Computed values

Within r2SCAN+D3(BJ), an atomically thin sheet of 2H-MoSSe (1L) is found to have an average nearest-neighbor distance of 2.447 angstrom, a thickness between the outermost atoms of 3.214 angstrom and a unit-cell edge length a of 3.237 angstrom.